Simulation summary

DD-RSH-CAM predicts that antimony replacing boron (Sb_{B}) in hexagonal BN has a distance from the Sb atom to its nearest neighbour, N (charge -2) of 2.03 Å and a displacement of the Sb atom from the lattice site (charge -2) of 1.10 Å.